First-principles data

Within GGA-PBE, NbW5 [Cmmm] (P = 3 GPa) is found to have a calculated band gap of 0.0 eV.